DFT results

We ran SG4 on MgTaN2 in R-3m and found that its E_form is -1.2 eV/atom.

When Hf2TaNb5S12 in P1 is calculated with DFT (LDA) (remark: doubtful: it includes the strain energy of another functional's geometry), the E_form is -1.2 eV/atom.

We ran PET-MAD-S 1.6+D3(BJ) (machine-learned potential) on Cd3PBrI2 in Pm and found that its E_form is -0.7 eV/atom.

When CdCuAg4 in C2/m is calculated with optB86b-vdW (remark: doubtful: it includes the strain energy of another functional's geometry), the E_form is 0.0 eV/atom.